DFT results

Mg6Rh5 in Immm, #71 / r²SCAN / reflectance at 450 nm: 52 % / reflectance at 550 nm: 59 % / reflectance at 633 nm: 61 % / reflectance at 650 nm: 60 %
Tc3Pd in P63/mmc / r²SCAN / reflectance at 450 nm: 68 % / reflectance at 550 nm: 67 % / reflectance at 633 nm: 67 % / reflectance at 650 nm: 66 %
Ca5Cu2In in I4/mcm, #140 / r²SCAN / reflectance at 450 nm: 62 % / reflectance at 550 nm: 65 % / reflectance at 633 nm: 66 % / reflectance at 650 nm: 66 %
YAg6Al2 in P4/mmm / r²SCAN / reflectance at 450 nm: 57 % / reflectance at 550 nm: 70 % / reflectance at 633 nm: 75 % / reflectance at 650 nm: 76 %